{"formula": "Mg2CdZn2S5", "sg": "R3m", "xc": "MS0", "hole mass (harmonic mean over directions) [m_e]": 0.659}
{"formula": "Y3LuO6", "sg": "P3m1", "xc": "MACE-MPA-0 (machine-learned potential)", "lowest optical phonon at the zone centre (negative if imaginary) [cm⁻¹]": 69.47}
{"formula": "Hg3Zn4S7", "sg": "I-4m2", "xc": "PBEsol", "remark": "without LO-TO splitting", "highest zone-center phonon [cm⁻¹]": 311}
{"formula": "Y3RhGa3Si2", "sg": "P-62m", "xc": "HSE06", "calculated band gap [eV]": 0.00}
{"formula": "Al2Ga2SnAs2Se", "sg": "C2", "xc": "PET-MAD-S 1.6 (machine-learned potential)", "bulk modulus [GPa]": 56}
{"formula": "Y2Ag2TeSe3", "sg": "Cm", "xc": "PBEsol", "hole mass (harmonic mean over directions) [m_e]": 0.373, "shear modulus (Hill average) [GPa]": 26.26, "Young's modulus (Hill average) [GPa]": 67.94, "highest zone-centre vibration of the computed cell [cm⁻¹]": 192.0, "energy of mixing from YAgSe2 and YAgTe2 in the P-421m structure [meV/atom]": 7.749, "Poisson's ratio (Hill average)": 0.293}
{"formula": "Mg3Ga2O6", "sg": "R3m", "xc": "DSH", "calculated smallest direct gap [eV]": 6.059}
{"formula": "Fe2BiSbO8", "sg": "Immm", "xc": "HSE06", "remark": "doubtful: two programs disagree under PBEsol", "shortest distance from Fe to its first shell of neighbours [Å]": 2.003}
{"formula": "Ti4GaSn", "sg": "C2/m", "xc": "r2SCAN", "density [g/cm³]": 6.114, "mean distance to the nearest neighbour [Å]": 2.794, "lattice constant a [Å]": 9.831, "lattice constant b [Å]": 3.122, "lattice constant c [Å]": 7.226, "β of the conventional cell [°]": 111.5}
{"formula": "SnInAsSe", "sg": "P3m1", "xc": "LDA", "remark": "doubtful: the gap is so narrow that the bands may be inverted", "hole mass (harmonic mean over directions) [m_e]": 0.166}
{"formula": "Pb4SSe2Te", "sg": "R3m", "case": "(11-20)-plane biaxial strain: +3%", "xc": "r2SCAN", "lowest optical phonon at the zone centre (negative if imaginary) [cm⁻¹]": 30.46}
{"formula": "Li2GeSe3", "sg": "Imm2", "case": "+2% biaxial strain in the (001) plane", "xc": "rSCAN", "energy relative to the unstrained cell [meV/atom]": 2.614, "mean in-plane stress, positive in tension [GPa]": 0.907}
{"formula": "Ca2N2Se", "sg": "C2/c", "xc": "PET-MAD-S 1.6 (machine-learned potential)", "formation energy [eV per atom]": -1.24}
{"formula": "Cd2BeSeTe2", "sg": "P3m1", "xc": "PBEsol", "elastic Debye temperature [K]": 197.3}
{"formula": "Pt5Ag", "sg": "P4/mmm", "xc": "r²SCAN+SOC", "calculated band gap [eV]": 0.00}
{"formula": "Zr3Mo", "sg": "Immm", "xc": "HSE06", "density of states within about 0.2 eV of the Fermi level [states/eV per atom]": 0.703, "mean Fermi velocity [10⁵ m/s]": 4.505}
{"formula": "PbCdSnS3", "sg": "P3m1", "case": "(0001)-plane biaxial strain: +1.5%", "xc": "PBEsol", "remark": "without LO-TO splitting", "highest zone-center phonon [cm⁻¹]": 236}
{"formula": "Ca2In4SO7", "sg": "R3m", "xc": "PBEsol", "remark": "without LO-TO splitting", "highest zone-center phonon [cm⁻¹]": 556}
{"formula": "Sc3Al2N5", "sg": "R-3m", "case": "(0001)-plane biaxial strain: +2%", "xc": "WC", "calculated band gap [eV]": 0.42}
{"formula": "CaZrCu2", "sg": "P4/mmm", "xc": "PBEsol", "calculated band gap [eV]": 0.00}
{"formula": "ScTiB4", "sg": "P6/mmm", "xc": "PET-MAD-S 1.6 (machine-learned potential)", "elastic constant C44 [GPa]": 196.2, "Poisson's ratio (Hill average)": 0.102, "longitudinal speed of sound in a polycrystal [km/s]": 10.57, "transverse speed of sound in a polycrystal [km/s]": 7.033, "elastic Debye temperature [K]": 1093, "measured": "Sc0.5Ti0.5B2 (alloy, P6/mmm): Debye temperature 1060 K (calorimetric)"}
{"formula": "TaPt2SSe5", "sg": "P3m1", "case": "+1.6% biaxial strain in the (0001) plane", "xc": "r²SCAN+D3(BJ)", "lowest optical phonon at the zone centre (negative if imaginary) [cm⁻¹]": 21.12}
{"formula": "Cd5SeTe4", "sg": "R3m", "xc": "PBEsol", "hole mass (harmonic mean over directions) [m_e]": 0.124}
{"formula": "ScPd2Mg2", "sg": "P-3m1", "case": "constrained to the ScPd2In2 lattice", "xc": "LDA", "density of states within about 0.2 eV of the Fermi level [states/eV per atom]": 0.566}
{"formula": "NbV2In3", "sg": "C2/m", "xc": "PBEsol", "remark": "without LO-TO splitting", "highest zone-center phonon [cm⁻¹]": 237}
{"formula": "CuAgHgSnSe2Te2", "sg": "C2", "case": "(010)-plane biaxial strain: +0.8%", "xc": "r2SCAN", "lowest optical phonon at the zone centre (negative if imaginary) [cm⁻¹]": 20.60}
{"formula": "Co2STe", "sg": "P-4m2", "xc": "PET-OMat-S (machine-learned potential)", "volume [Å³ per atom]": 18.1}
{"formula": "ScZrRuCo", "sg": "P4mm", "case": "(100)-plane biaxial strain: -1.2%", "xc": "optPBE-vdW", "remark": "doubtful", "mean Fermi velocity [10⁵ m/s]": 3.419}
{"formula": "BeZnS2", "sg": "R3m", "case": "-1.6% biaxial strain in the (0001) plane", "xc": "PBEsol+D3", "calculated band gap [eV]": 2.54}
{"formula": "Li3YAs2", "sg": "P-3m1", "xc": "WC", "volume [Å³ per atom]": 17.2}
{"formula": "Ag2GaBSSe3", "sg": "P1", "case": "(001)-plane biaxial strain: -1%", "xc": "PBEsol", "remark": "doubtful", "static dielectric constant": 11.7}
{"formula": "Li2BeZnSb2", "sg": "P-4m2", "xc": "PBEsol", "hole mass (harmonic mean over directions) [m_e]": 0.151, "shear modulus (Hill average) [GPa]": 31.33, "Young's modulus (Hill average) [GPa]": 77.94, "elastic constant C11 [GPa]": 96.77, "elastic constant C12 [GPa]": 22.27}